Calculated properties

Crystal & Space group & Case & Theory & Computed Eg [eV] & experimental value \\
\hline
K₂Na₂PdPtAs₄ & C2/m & - & evGW@r2SCAN & 0.65 & - \\
HfAu4Ga & - & (100) film, about 7 Å thick ({110} on the underlying tetragonal axes) & r2SCAN & 0.00 & - \\
YPt2In & - & (010) film, about 9 Å thick (on the ordered crystal's own axes), with Ga for the outermost In & HISS & 0.00 & - \\
(001)-oriented Zr₃Sn surface & Cmcm & 7.7-Å-thick slab & HSE06 & 0.00 & bulk Zr3Sn (A15, Pm-3n): band gap 0 eV (a metal, no gap) \\
(110)-oriented ordered MgZr₀.₅Ti₀.₅ surface & P4mm & 6.3-Å-thick slab & HSE06 & 0.00 & - \\
Sn₂SiTeSe₂S & Cm & - & B3LYP & 2.02 & - \\
(101̄0)-oriented Nb₂FeGa₃ surface & P6₃/mmc & 13.1-Å-thick slab & SOGGA & 0.00 & - \\
V12MoWMn2 & I4/mmm & - & HSE06 & 0.00 & - \\